First-principles data

Rh₂AgF₁₂ in P1̄ | HSE06 | theoretical single-layer band gap 1.76 eV
C₁₂H₁₀Dy₂O₁₆ in P1̄, S dopant on an O site, Wyckoff 2i, at 0.19 0.44 0.43 in direct coordinates | r2SCAN+rVV10 with HSE06 band edges | ZPL energy for electron capture by the +1 charge state 3.67 eV | reorganization energy for electron capture by the q = +1 defect 0.92 eV | average phonon energy for electron capture in charge state +1 94 meV | classical barrier height E_b for radiationless electron capture at defect charge +1 2.07 eV | photoluminescence peak energy for radiative recombination of a conduction-band electron with the defect in charge state +1 2.75 eV | emission linewidth at 300 K for electron capture by the +1 charge state 0.71 eV
HfSiO₄ in I4₁/amd, B–H defect pair (B_Si–Hᵢ) | r²SCAN | metastable (0/−1) CTL above the VBM 5.89 eV | metastable (−1/−2) CTL above the VBM 3.81 eV
Ca4SiN4 in P21/c, (10-1) surface, ending in Ca over Ca and 2 N | r²SCAN | lowest empty surface level below the bottom of the conduction band 0.60 eV | average surface stress (f_xx + f_yy)/2 (positive in tension) 1.5 N/m
Ba2Mn2OSe2F2 in I4/mmm, Ba migration by the interstitial mechanism, charge: 2, path: the easiest | r2SCAN on a learned potential's paths | migration barrier E_m 0.69 eV
ordered W₀.₅Mo₀.₅Se₂ in P6̄m2, F dopant on a Se site, Wyckoff position 2g (0, 0, 0.37) | r2SCAN+rVV10 with HSE06 band edges | emission linewidth at 300 K for electron capture by the +1 charge state 0.30 eV
monoclinic fergusonite NbLuO₄, Zr dopant on a Lu site, in the growth environment that most promotes this defect | r2SCAN with HSE06 band edges (remark: further charges may be stable) | formation energy ΔE_f with the Fermi level at the center of the bandgap -1.21 eV
Pb₃La₅ in P6₃/mcm, (101̄0) surface, terminated by Pb over La | r²SCAN | average surface stress (f_xx + f_yy)/2 (positive in tension) 1.1 N/m
Cu2O in I41/amd, (112) surface, ending in Cu over O, from the bulk band edges | r²SCAN | E_vac − E_VBM 5.58 eV [measured: Cu2O (Pn-3m): ionisation energy 5.4 eV]
3C-SiC, interstitial H atom | HSE06 | (+1/−1) CTL above the VBM 1.77 eV | (+1/−1) CTL below the CBM 0.46 eV
Pd3Te2 in R32, (11-20) surface, ending in Pd over 2 Pd | r²SCAN | workfunction 4.55 eV
CoMgBO₄ in Pnma, Co vacancy | r2SCAN with HSE06 band edges | (−2/−3) CTL above the VBM 3.64 eV | (−2/−3) CTL below the CBM 0.76 eV